Simulation summary

MACE-MPA-0 (machine-learned potential) predicts that a neutral strontium monovacancy (site 1 of 3) in Sr3Gd4O9 (R3, #146) (32-atom supercell, elemental reference states) has an energy of formation of 6.4 eV.
HSE06 gives neutral oxygen at an interstitial site in AuCuSi (F-43m, #216) (24-atom supercell, elemental reference states) (remark: doubtful: it includes the strain energy of another functional's geometry) an energy of formation of -0.8 eV.
HSE06 gives a neutral germanium monovacancy (site 2 of 2) in Zr2Ge (P31m, #157) (supercell of 27 atoms, under germanium-rich conditions) (remark: doubtful: it includes the strain energy of another functional's geometry) an energy of formation of 4.2 eV.
r2SCAN predicts that a neutral cerium monovacancy (20-fold site) in CeNiB4 (I4/mmm, #139) (24-atom supercell, elemental reference states) has an energy of formation of 5.9 eV.
PET-OMat-S (machine-learned potential) predicts that a neutral silver-on-copper antisite in Ag2Cu (P4/mmm, #123) (supercell of 24 atoms, under silver-rich conditions) has an energy of formation of 0.2 eV.
TM gives a neutral arsenic monovacancy (site 2 of 2) in Ti2As (P31m, #157) (supercell of 54 atoms, under arsenic-rich conditions) (remark: doubtful: it includes the strain energy of another functional's geometry) an energy of formation of 3.6 eV.
SG4 gives a neutral titanium monovacancy (site 2 of 5) in Ti12PtIn3 (P4/mmm, #123) (32-atom supercell, elemental reference states) (remark: doubtful: it includes the strain energy of another functional's geometry) an energy of formation of 2.0 eV.
HSE06 predicts that a neutral lutetium-on-lanthanum antisite (site 2 of 2) in La2YLu3O9 (P3m1, #156) (60-atom supercell, elemental reference states) (remark: doubtful: it includes the strain energy of another functional's geometry) has an energy of formation of -0.8 eV.